formula; symmetry; case; method; remark; result
Mn5Os; Amm2; -; TM; doubtful: it includes the strain energy of another functional's geometry; enthalpy of formation 0.08 eV atom⁻¹
Cd₂BiCl; R3m, No. 160; -; WC; -; enthalpy of formation -0.17 eV atom⁻¹
Rb₃TaSeTe₃; Cmc2₁, No. 36; Cm-type order, 40% pairs of dissimilar atoms; M06-SX; -; theoretical energy gap 2.47 eV
In₄Ga₂P₅As; P3m1, No. 156; [1-100] axis strained uniaxially by +4.5%; DFT (r2SCAN); -; "strain energy 14.62 meV per atom; uniaxial stress (+ tensile, − compressive) 4.324 GPa"
Mg₃YLu₂Rh₂Au; Amm2, No. 38; -; DFT (r2SCAN); -; "mass per unit volume 8.212 g/cm3; mean nearest-neighbour distance 2.805 Å; a 3.998 Å; cell length b 12.69 Å; unit-cell parameter c 7.290 Å; mean distance between the rhodium site and the 9 closest atoms 2.906 Å"
Cu₂ZnSiS₂Se₂; Fmm2, No. 42; P = 12 GPa; hybrid DFT (HSE06); -; "a 7.240 Å; cell length b 7.418 Å; unit-cell parameter c 10.43 Å; mass per unit volume 5.249 g/cm3; mean nearest-neighbour distance 2.177 Å; shortest Zn nearest-neighbour distance 2.288 Å"
CrNi₃Se₂S₂; Cmm2, No. 35; -; DFT-LDA; -; DOS near E_F (about ±0.2 eV) 1.020 states/eV per atom
C₈H₁₀FNO; P-1, No. 2; -; DFT-LDA; doubtful: it includes the strain energy of another functional's geometry; enthalpy of formation -0.41 eV atom⁻¹
SeO₂; P2₁2₁2₁, No. 19; P = 1 GPa; HSE06+D3; -; theoretical E_g (direct) 4.911 eV
NiAg₂CuO₄; P2/m, No. 10; -; DFT (PBEsol); doubtful; volume 11.4 Å³ per atom
Cs3Na3Sb2; P3m1; -; MACE-MPA-0 (machine-learned potential); -; frequency of the lowest Γ-point optical mode (negative values denote imaginary frequencies) 22.35 1/cm
MoNbCSi; R3m, No. 160; P = 3 GPa; DFT (PBEsol); -; theoretical energy gap 0.00 eV
C₄₀H₂₄S₂; P-1, No. 2; -; rVV10; doubtful; harmonic mean of the directional hole effective masses 1.192 mₑ
Pd₂Co₈Ni; C2/m, No. 12; -; hybrid DFT (HSE06); -; "DOS near E_F (about ±0.4 eV) 0.328 states/eV per atom; spin polarization ratio near the Fermi energy -36.23 %; maximum site-projected spin moment 2.223 μB"
TiVAl; I4mm, No. 107; -; optB88-vdW; -; "DOS near E_F (about ±0.2 eV) 1.198 states/eV per atom; mean carrier speed at the Fermi energy 2.074 10⁵ m/s; spin polarization ratio near the Fermi energy 13.16 %; maximum site-projected spin moment 0.504 μB"
NiSn₈; P-62m, No. 189; -; DFT (PBEsol); -; volume 24.7 Å³ per atom